According to hybrid DFT (HSE06), InAl2N3 [P-3m1] (at 6 GPa) has a calculated band gap of 4.02 eV. According to HISS, MoSi$_4$TaV$_2$ [Pmm2] has a calculated band gap of 0.00 eV. According to hybrid DFT (HSE06), WPtNi [P4/nmm] has a calculated band gap of 0.00 eV. According to optB88-vdW, HfS$_3$Se$_3$Zr$_2$ [P1] has a calculated band gap of 0.62 eV. At the hybrid DFT (HSE06) level, Pb2CdS3 [Immm] (+3% biaxial strain in the (001) plane) shows a calculated band gap of 1.12 eV. At the DFT (LDA) level, SnGe3Se3Te [Pm] (-2.4% biaxial strain in the (001) plane, other dimensions held) shows a calculated band gap of 0.16 eV. According to hybrid DFT (HSE06), LaPt$_2$Sn [R$\bar{3}$m] (using the LaPt$_2$Ga cell parameters) has a calculated band gap of 0.00 eV. At the DFT (r2SCAN) level, Y3InS [Pm-3m] shows a calculated band gap of 0.00 eV.